Calculated properties

Q: What does DFT-PBEsol give for Mn2IrCo2PdGa2 [P-4m2]?
A: The density of states N(E) averaged over approximately EF ± 0.4 eV is 0.468 states/eV per atom, the spin polarisation near the Fermi level is 43.00 % and the largest atomic spin magnetic moment is 3.218 μ_B.

Task: estimate the DFT-r2SCAN result for LaCuO3 [R-3c] (-2% uniaxial strain along [0001]).
Answer: density of states N(E) averaged over approximately EF ± 0.2 eV 0.253 states/eV per atom, E_strain 3.377 meV atom⁻¹ and axial stress under uniaxial loading (tensile positive) -4.474 GPa